First-principles data

bare Ni(111), surface Ni atom (bonded to 9 Ni, and to Co of the adsorbate; 0.1 Å below the adsorbate-free surface's top heavy atom) beside the adsorbed product of the step CoCp(CO)2 → Co(C5H5)(CO)* + CO*, coverage 1.20 per nm² by RPBE ΔSCF on r²SCAN+rVV10 geometries (remark: its lab check passed, but had no case like this; its calibration, in a metal, may not carry over; the product may have lower forms; about the mean of a spin-split line) → EB(Ni 2p3/2) (EF = 0, calibrated to one experimental line) 852.08 eV
clean NiSi(010) (Pnma setting, b the shortest axis), surface Ni atom (bonded to 5 Si, and to 2 C of the adsorbate; 0.1 Å above the adsorbate-free surface's top heavy atom) beside reacted Pt(MeCp)Me3 (split into C2H6Pt (on Ni and Si), C6H7 (on Ni and Si) and CH3 (on Si)), θ = 0.89 nm⁻² by RPBE ΔSCF on r²SCAN+rVV10 geometries (remark: its lab check passed, but had no case like this; the thin slab distorts; the surface is metastable, as it has a lower form; its calibration, in a metal, may not carry over; other products may be lower) → EB(Ni 2p3/2) (EF = 0, calibrated to one experimental line) 852.81 eV